1. trigonal Te, (0001) face, 10.0 Å thick film: LDA surface energy σ 0.55 J/m^2
2. InBi (P4/nmm), (100) surface, 7.3 Å film: PET-OMAD-S (machine-learned potential) surface energy σ 0.42 J/m^2
3. clinocervantite (SbO$_2$), (100) face, 8.7 Å thick film: GGA-PBE (remark: doubtful: it includes the strain energy of another functional's geometry) surface energy σ 0.98 J/m^2
4. Co$_3$Ni$_2$Si$_{10}$ (C2/m, #12), (001) face, 8.1 Å thick film: LDA (remark: doubtful: it includes the strain energy of another functional's geometry) surface energy σ 2.40 J/m^2
5. Ga$_3$AsBi$_2$ (Imm2, #44), (010) face, 13.0 Å thick film: PET-MAD-S 1.6 (machine-learned potential) surface energy σ 0.36 J/m^2
6. ω-Zr (P6/mmm), (0001) surface, 5.2 Å film: AM05 (remark: doubtful: it includes the strain energy of another functional's geometry) surface energy σ 2.39 J/m^2 [expt.: Zr (α (hcp), P63/mmc): mean surface energy = 1.9 J/m²]
7. Mg$_4$ZnO$_5$ (Immm, #71), (010) face, 6.3 Å thick film: LDA (remark: doubtful: it includes the strain energy of another functional's geometry) surface energy σ 1.32 J/m^2
8. MnFeNi (P3m1, #156), (11-20) face, 3.7 Å thick film: MEAM (force field) surface energy σ 1.94 J/m^2
9. Co2NiSi6 (P-3m1), (11-20) surface, 3.8 Å film: r²SCAN surface energy σ 1.73 J/m^2
10. TaCo$_2$Al (P4/mmm, #123), (110) face, 5.9 Å thick film: r²SCAN (remark: doubtful: it includes the strain energy of another functional's geometry) surface energy σ 2.48 J/m^2
11. O'3-NaNiO2 (C2/m), (100) surface, 5.0 Å film: SevenNet-0 (machine-learned potential) surface energy σ 1.21 J/m^2
12. hcp Ni (P63/mmc), (0001) surface, 16.3 Å film: EAM (force field) surface energy σ 1.43 J/m^2 [expt.: Ni (Fm-3m): mean surface energy = 2.28 J/m²]